Computed values

Task: estimate the PBEsol + Boltzmann transport with a constant mean free path result for Lu2Cu2In in P4/mbm (r2SCAN structure) (remark: not checked against measurements).
Answer: transverse orbital magnetoresistance Δρ/ρ at Bλ = 100 T nm (averaged over three axes) 3.4 %, transverse orbital magnetoresistance Δρ/ρ at Bλ = 1000 T nm (averaged over three axes) 50 %, orbital Δρ/ρ (B ∥ I, three-axis average, Bℓ = 100 T nm) 1.3 % and orbital Δρ/ρ (B ∥ I, three-axis average, Bℓ = 1000 T nm) 18 %